Simulation summary

Within DFT-r2SCAN, Zr$_2$TaC$_2$N (space group I4/mmm) is found to have an average DOS within approximately ±0.2 eV of the Fermi level of 0.268 states/eV per atom, a direction-averaged Drude plasma frequency of 6.328 eV, a basal-plane Drude plasma energy ħω_p of 6.453 eV, a free-carrier plasma energy in the c direction of 6.069 eV, a directionally averaged resistivity–mean free path product of 10.54 10⁻¹⁶ Ω m² and an in-plane ρλ product of 10.32 10⁻¹⁶ Ω m².